compound  space group  functional  remark  heat of formation [eV per atom]  expt.
Hf2NbB4  Immm  MS0  -  -0.76  -
ruthenium platinum nickel silicide RuPtNi4Si6  Pmm2, No. 25  DFT-HSE06  -  -0.56  -
chalcopyrite AgInSe2  I-42d  DFT-r2SCAN  -  -0.53  formation enthalpy -241.8 kJ/mol
Mg2Zn4SSe5  Cm, No. 8  DFT-PBEsol  -  -0.87  -
Zr4RhCo intermetallic  I422, No. 97  PET-OMat-S (machine-learned potential)  -  -0.41  -
V2Co3 intermetallic  Cmcm, No. 63  AM05  doubtful: it includes the strain energy of another functional's geometry  -0.13  -
thallium monofluoride (TlF)  P63/mmc, No. 194  r2SCAN+rVV10  -  -1.78  TlF (Pbcm): formation enthalpy -324.7 kJ/mol (298 K)
Pd6Ge2Si  P-62m, No. 189  AM05  doubtful: it includes the strain energy of another functional's geometry  -0.67  -
MgTlO6Cl  P312, No. 149  DFT-r2SCAN  doubtful: two programs disagree under PBEsol  -0.43  -
Hf2IrAl5  C2/m  PET-OMat-S (machine-learned potential)  -  -0.36  -
Fe3Al4 intermetallic  C2/m, No. 12  DFT-PBEsol  -  -0.18  -
Ag2B  P63/mmc  DFT-r2SCAN  -  0.80  -